Simulation summary

ordered In₀.₂Ga₀.₄Al₀.₄As in R3m was studied in PET-OMat-S (machine-learned potential), where its E_form equals -0.35 eV atom⁻¹. TiIr in Pmma was studied in DFT-PBEsol, where its E_form equals -0.82 eV atom⁻¹.